Computed values

Mg7Zn in P-6m2, neutral Zn-on-Mg antisite (site 1 of 3), 48-atom cell, Zn-rich / PBEsol / formation enthalpy: 0.07 eV
Sc2Au2Zn3 in C2/m, no. 12, neutral vacant Sc site, 28-atom host supercell, chemical potentials taken from the elemental phases / PBEsol / formation enthalpy: 2.89 eV